DFT results

Task: estimate the DFT (r2SCAN) result for ScAlN2 (R-3m) (+2% uniaxial strain along [11-20]) (remark: doubtful).
Answer: mean electron mass 0.39 electron masses

In the lab, unstrained SiC (zincblende, F-43m) shows an electron mass of 0.31 m_e.
Q: What does GFN1-xTB (tight binding) give for 3C-SiC (F-43m) (+1.5% uniaxial strain along [110]) (remark: doubtful: the result may have an error that comes from the set-up or the analysis)?
A: The mean electron mass is 0.44 electron masses.